DFT results

Calculations on Cd3TeS2 in Cmc21 with HSE yield a computed direct band gap of 1.90 eV, a computed band gap including spin-orbit coupling of 1.74 eV, a volumetric mass density of 5.15 g/cm³ and an energy relative to competing phases of 19 meV per atom.